ZnF₂(110) with one added ZnF₂ unit, ligand transfer F* + SiHCl(CH3)2 → Cl* + SiHF(CH3)2, which hands Cl to the added Zn atom (originally bonded to 5 F), 1.65 nm² cell / RPBE//r²SCAN+rVV10 (remark: not checked against measurements) / ΔE of the deepest bound state found vs. the separated reactants: -0.98 eV
(010) surface of fluorinated β-Ga₂O₃, 11.6 F atoms/nm², ligand transfer F* + SnCl4 → Cl* + SnFCl3, which hands Cl to a top Ga atom (originally bonded to 3 F and 2 O), 1.37 nm² cell / HSE06-D3(BJ)//r²SCAN+rVV10 (remark: not checked against measurements; the surface is metastable, as it has a lower form) / ΔE of the deepest bound state found vs. the separated reactants: -1.79 eV / reaction energy from the deepest bound state found to the separated products: 1.68 eV
InF3(01-12), ligand transfer F* + Ga(CH3)3 → CH3* + GaF(CH3)2, which hands CH3 to a top In atom (originally bonded to 6 F), 1.17 nm² cell / HSE06-D3(BJ)//r²SCAN+rVV10 (remark: not checked against measurements) / ΔE of the deepest bound state found vs. the separated reactants: -1.97 eV / reaction energy from the deepest bound state found to the separated products: 2.16 eV
fluorinated wz-ZnO(101̄0), 11.9 F nm⁻², ligand transfer F* + AlCl(CH3)2 → CH3* + AlFCl(CH3), which hands CH3 to a top Zn atom (originally bonded to 4 F and 1 O), 1.34 nm² cell / HSE06-D3(BJ)//r²SCAN+rVV10 (remark: not checked against measurements; the surface is metastable, as it has a lower form) / ΔE of the deepest bound state found vs. the separated reactants: -2.56 eV / reaction energy from the deepest bound state found to the separated products: 2.22 eV
β-PbF2(111), ligand transfer F* + SiCl2(CH3)2 → Cl* + SiFCl(CH3)2, which hands Cl to a top Pb atom (originally bonded to 7 F), 1.35 nm² cell / HSE06-D3(BJ)//r²SCAN+rVV10 (remark: not checked against measurements) / ΔE of the deepest bound state found vs. the separated reactants: -1.40 eV
fluorinated α-Al₂O₃(0001) with 10.2 F/nm², ligand transfer F* + SiCl2(CH3)2 → Cl* + SiFCl(CH3)2, which hands Cl to a top Al atom (originally bonded to 2 O and 2 F), 1.37 nm² cell / ωB97M-V//r²SCAN+rVV10 (remark: not checked against measurements; the starting site has a lower form) / ΔE of the deepest bound state found vs. the separated reactants: -1.26 eV / reaction energy from the deepest bound state found to the separated products: 0.98 eV